First-principles data

hexagonal ordered Ta0.5Nb0.5WS2Se2 in P-6m2 was studied in PBE+D3(BJ) (remark: doubtful: the cell and its end members may not have kept one structure), where its NbWS2Se2–TaWS2Se2 mixing energy (P-6m2 endmembers as reference) equals -0.068 meV per atom.